Computed values

crystal, space group, system, functional, result
imiterite (HgAg2S2), "P2_1/c, no. 14", "(010)-oriented surface, 15.7 Å film", HSE06, mean distance to the closest neighbouring atom 2.442 Å; extent of the slab's atomic coordinates along the surface normal 14.29 Å; smallest interatomic separation 2.379 Å
intermetallic Ta2Rh (100) surface, "I4/mcm, no. 140", 12.5 Å film, optB88-vdW, electronic density of states near the Fermi level (within about 0.2 eV) 0.974 states/eV per atom